Computed values

clean Mo(110) surface, Cl atom (in Cl3OW; bonded to W, and to 3 Mo of the surface) of reacted WOCl4 (split into Cl3OW (on Mo) and Cl (on Mo)), θ = 0.89 nm⁻²; PBEsol ΔSCF on r2SCAN+rVV10 geometries (remark: not checked against measurements; other products may be lower); core-level Cl 2p3/2 binding-energy shift (relative to Cl bonded to W in gaseous WOCl4, after adding the adsorbate-free surface's work function) -1.59 eV
clean m-HfO2(-111), Cl atom (in Cl3Ge; bonded to Ge) of reacted GeCl4 (split into Cl3Ge (on Hf and O) and Cl (on Hf)), θ = 0.76 nm⁻²; PBEsol ΔSCF on r2SCAN+rVV10 geometries (remark: not checked against measurements; other products may be lower); core-level Cl 2p3/2 binding-energy shift (relative to Cl bonded to Ge in gaseous GeCl4) -0.92 eV
Ru(0001) with one hcp-bound O atom per four top-layer Ru atoms (2×2 periodicity), Cl atom (in Cl4W; bonded to W, and to 2 Ru of the surface; Cl-W 2.57 Å, Cl-surface Ru 2.51 to 2.62 Å) of reacted WCl6 (split into Cl4W (on O and Ru) and 2 × Cl (on Ru)), θ = 0.99 nm⁻²; r2SCAN ΔSCF on r2SCAN+rVV10 geometries (remark: not checked against measurements; other products may be lower); core-level Cl 2p3/2 binding-energy shift (relative to Cl bonded to W in gaseous WCl6, after adding the adsorbate-free surface's work function) -1.56 eV; initial-state part of the Cl 2p3/2 shift (relative to Cl bonded to W in gaseous WCl6, after adding the adsorbate-free surface's work function) 0.72 eV; final-state (screening) part of the Cl 2p3/2 shift (relative to Cl bonded to W in gaseous WCl6, after adding the adsorbate-free surface's work function) -2.28 eV
Si(100)-(2×1) with the dangling bond of every dimer atom saturated by one F, Cl atom (bonded to Ta; Cl-Ta 2.37 Å; one of 4 alike) of intact adsorbed TaCl5, θ = 0.85 nm⁻²; HSE06 ΔSCF on r2SCAN+rVV10 geometries (remark: not checked against measurements); core-level Cl 2p3/2 binding-energy shift (relative to Cl bonded to Ta in gaseous TaCl5, a mean over 5 such atoms) -1.22 eV
bixbyite In2O3 exposing an adsorbate-free (111) plane, Cl atom (bonded to Mo, and to In of the surface) of intact adsorbed MoO2Cl2, θ = 0.56 nm⁻²; PBEsol ΔSCF on r2SCAN+rVV10 geometries (remark: not checked against measurements; at best metastable, as a reacted form is lower); core-level Cl 2p3/2 binding-energy shift (relative to Cl bonded to Mo in gaseous MoO2Cl2) -2.07 eV
hydroxyl-covered (0001) face of alpha-Al2O3 bearing 15.3 bridged OH groups per square nanometre, Cl atom (in ClHSi; bonded to Si; accepting an H bond from O) of the adsorbed product of the step O-H* + O-SiHCl2* → (O)2SiHCl* + HCl (earlier: SiHCl3 binds at O-H and loses Cl as HCl), θ = 0.73 nm⁻²; r2SCAN ΔSCF on r2SCAN+rVV10 geometries (remark: not checked against measurements; the product may have lower forms); core-level Cl 2p3/2 binding-energy shift (relative to Cl bonded to Si in gaseous SiHCl3) -3.54 eV; initial-state part of the Cl 2p3/2 shift (relative to Cl bonded to Si in gaseous SiHCl3) -2.48 eV; final-state (screening) part of the Cl 2p3/2 shift (relative to Cl bonded to Si in gaseous SiHCl3) -1.06 eV
hydroxylated wurtzite ZnO(10-10), with 3.0 terminal OH, 3.0 bridging OH and 3.0 H2O per nm², Cl atom (bonded to Zn of the surface; accepting 2 H bonds from O) of reacted SiMe3Cl (split into C3H10OSi (with OH from the slab, with no bond to the surface) and Cl (on Zn)), coverage 0.75 per nm²; PBEsol ΔSCF on r2SCAN+rVV10 geometries (remark: not checked against measurements; other products may be lower); core-level Cl 2p3/2 binding-energy shift (relative to Cl bonded to Si in gaseous SiMe3Cl) -1.94 eV
β-Ga2O3 (010) surface without adsorbates, Cl atom (bonded to 2 Ga of the surface; one of 2 alike) of reacted SiCl4 (split into Cl2Si (on O) and 2 × Cl (on Ga)), θ = 0.73 nm⁻²; PBEsol ΔSCF on r2SCAN+rVV10 geometries (remark: not checked against measurements; the surface is metastable, as it has a lower form; other products may be lower); core-level Cl 2p3/2 binding-energy shift (relative to Cl bonded to Si in gaseous SiCl4) -1.32 eV